First-principles data

ScIrGa2 in Cmcm, at 3 GPa / HSE06 / density of states within about 0.2 eV of the Fermi level: 0.456 states/eV per atom
RhPdZn2 in P4/mmm, No. 123 / HSE06 / density of states within about 0.2 eV of the Fermi level: 0.170 states/eV per atom
ZnHf4InC2 in P-6m2, on the lattice of MgHf4InC2 / HSE06 / density of states within about 0.2 eV of the Fermi level: 0.339 states/eV per atom
Ba2TaSnO6 in Fm-3m / PBEsol / density of states within about 0.2 eV of the Fermi level: 0.199 states/eV per atom / shear modulus (Hill average): 65.03 GPa / Young's modulus (Hill average): 169.1 GPa / elastic constant C11: 252.9 GPa / elastic constant C12: 84.67 GPa / elastic constant C44: 54.69 GPa
VPdSb in F-43m, at 2.5 GPa / PBEsol / density of states within about 0.2 eV of the Fermi level: 1.135 states/eV per atom / mean Fermi velocity: 1.330 10⁵ m/s / spin polarisation near the Fermi level: 98.70 % / largest spin moment on one atom: 1.888 μB
TiAgZn2 in Fm-3m, No. 225 / LDA / density of states within about 0.2 eV of the Fermi level: 0.593 states/eV per atom / mean Fermi velocity: 3.458 10⁵ m/s
HfPdNi2Ge2 in P4mm, No. 99 / HISS+SOC / density of states within about 0.2 eV of the Fermi level: 0.636 states/eV per atom
YMoGa in P4/nmm, No. 129 / PBEsol / density of states within about 0.2 eV of the Fermi level: 0.704 states/eV per atom / spin polarisation near the Fermi level: 20.30 % / largest spin moment on one atom: 0.214 μB
ScNb5 in Cmmm, No. 65 / rSCAN / density of states within about 0.2 eV of the Fermi level: 1.483 states/eV per atom
In3N2As in I-4m2 / LDA / density of states within about 0.2 eV of the Fermi level: 0.176 states/eV per atom
BaZnGe in P63/mmc, No. 194, (0001) biaxial strain, ε = +0.8% / rMGGAC / density of states within about 0.2 eV of the Fermi level: 0.149 states/eV per atom
PbSi3Ge4 in R3m, No. 160, under biaxial strain of -2.25% in the (0001) plane, other dimensions fixed / r2SCAN / density of states within about 0.2 eV of the Fermi level: 0.144 states/eV per atom / energy relative to the unstrained cell: 12.61 meV/atom / mean in-plane stress, positive in tension: -3.989 GPa
ZnNi2Sb in Fm-3m, No. 225 / MS2 / density of states within about 0.2 eV of the Fermi level: 0.344 states/eV per atom / mean Fermi velocity: 7.159 10⁵ m/s
In3AlN3As in Pm, No. 6 / LDA / density of states within about 0.2 eV of the Fermi level: 0.172 states/eV per atom
HfZrTi2P2 in I4mm / PBEsol+U+SOC / density of states within about 0.2 eV of the Fermi level: 0.506 states/eV per atom
La2AsTe in R-3m, No. 166 / WC / density of states within about 0.2 eV of the Fermi level: 0.467 states/eV per atom / mean Fermi velocity: 5.092 10⁵ m/s